First-principles data

[DD-r2SCAN] orthorhombic hafnium dioxide in Pca21, Ta-for-Hf substitution, net spin moment: 0 μB for charge +1, 1 μB for charge 0 (remark: such values missed their lab check): PL band width W(0 K) for electron capture by the +1 state = 0.54 eV, full width at half maximum of the emission band at 0 K for hole capture at charge 0 = 0.55 eV
[DD-r2SCAN] 4H-SiC in P63mc, S on Si's site, on the quasi-cubic site of Si, net spin 0 μB at charge +2 and 1 μB at charge +1 (remark: the same atoms are lower as another defect; such values missed their lab check): full width at half maximum of the emission band at 0 K for hole capture at charge +1 = 0.50 eV
[HSE06] β-trisilicon tetranitride in P63/m, Ge-for-Si substitution next to a N-site vacancy, at the N site with 3 Si neighbors (average distance 1.74 Å), spin moment 0 μB in the +1 charge state and 1 μB in the 0 charge state, with the 0 charge state in a metastable structure (remark: such values missed their lab check): PL band width W(0 K) for electron capture by the +1 state = 0.52 eV, full width at half maximum of the emission band at 0 K for hole capture at charge 0 = 0.52 eV
[HSE06] elemental silicon, interstitial Hf, net spin moment: 3 μB for charge +1, 2 μB for charge 0 (remark: the spin is unsure; such values missed their lab check): PL band width W(0 K) for electron capture by the +1 state = 0.09 eV, full width at half maximum of the emission band at 0 K for hole capture at charge 0 = 0.10 eV